Computed values

Within HSE06 on r2SCAN geometries, an O atom (bonded to 1 In, 1 Ga and 1 Zn; 3.04 Å from the defect) at an O vacancy (charge 0; the missing O was bonded to 2 Ga and 1 Zn; nearest metals Ga at 1.4 Å, Zn at 1.4 Å, Ga at 2.1 Å, Zn at 3.5 Å and Zn at 3.6 Å) in melt-quenched amorphous InGaZnO4 (quench rate 3 K/ps) (remark: such values missed their lab check; a learned potential made the glass) is found to have an electric quadrupole coupling constant C_Q of the O-17 nucleus of 3.55 MHz.